{"formula": "tetragonal Au₃Pt(110) surface", "sg": "P4/mmm", "case": "6.1 Å film", "xc": "r2SCAN meta-GGA", "work function [eV]": 5.41}
{"formula": "tetragonal In₅PtZr", "sg": "P4/mmm", "case": "Pb dopant on an In site (Pb_In) (11-fold site), 1 in 20", "xc": "PET-MAD-S 1.6 (machine-learned potential)", "substitution energy [eV]": 0.87}
{"formula": "tetragonal ZnCoIr₂(100) surface", "sg": "I4̄m2", "case": "9.2 Å film", "xc": "DFT (PBEsol)", "remark": "doubtful", "net magnetic moment [μB/atom]": 0.22}
{"formula": "monoclinic ordered Ta₀.₅Nb₀.₅As₀.₁₂₅P₀.₈₇₅", "sg": "Cm", "xc": "HSE06 hybrid DFT", "density of states within about 0.4 eV of the Fermi level [states/eV per atom]": 0.126}
{"formula": "tetragonal ordered Mg₀.₄Cd₀.₆Te(100) surface", "sg": "I4̄m2", "case": "4.6 Å film", "xc": "r2SCAN meta-GGA", "mean distance to the nearest neighbour [Å]": 2.744, "distance between the film's outermost nuclei [Å]": 2.845, "shortest distance between two atoms [Å]": 2.724}
{"formula": "orthorhombic Sn₇CdO₈", "sg": "Pmm2", "case": "neutral H at an interstitial site (Hᵢ), 32-atom cell, from the pure elements", "xc": "rVV10", "formation energy [eV]": 0.09}
{"formula": "orthorhombic Al₂GaCuIr₂Ti₃", "sg": "Amm2", "case": "neutral antisite Ga on the Al sublattice (Ga_Al), 27-atom cell", "xc": "DFT (PBEsol)", "density of states within about 0.4 eV of the Fermi level [states/eV per atom]": 0.508}
{"formula": "Zr5TiGa2C2", "sg": "Amm2", "xc": "HISS", "volume [Å³/atom]": 17.0}